At the rVV10 level, ordered TiS1.5Te0.5 (P3m1) shows a heat of formation of -1.2 eV per atom.
At the HSE06 level, BInSb2 (Pmm2) shows a lowest ω_opt(Γ) (< 0 if imaginary) of -186.0 cm-1.
At the rVV10 level, AsBrCl2 (P1) shows a cell parameter a of 4.103 Å, a lattice constant b of 5.519 Å, a unit-cell parameter c of 6.269 Å, a mass per unit volume of 3.106 g/cm3 and an average distance from each atom to its closest neighbor of 2.308 Å.
According to PBEsol, Ca3GaZn2 (P4/mmm) has a calculated bandgap of 0.0 eV.